Computed values

compound & system & functional & remark & result \\
\hline
AbC BcA-stacked PtSSe/PtSe₂ heterobilayer with PtSSe on top, ordered Se-Pt-S from the bottom & stacking order: bottom → top, anions: uppercase, in-plane lattices: strained to match & HSE06-D3(BJ) on r2SCAN+rVV10 geometries & not checked against measurements; sensitive to the layer spacing, which this method didn't relax & ΔE relative to AbC AbC stacking 46.74 meV per unit cell \\
Re substituting for W in amorphous WSi₂ & mean across local environments, one per site & PBEsol on r2SCAN geometries & not checked against measurements; a learned potential made the glass & ΔE_sub, reference: bulk Re, bulk W -0.21 eV \\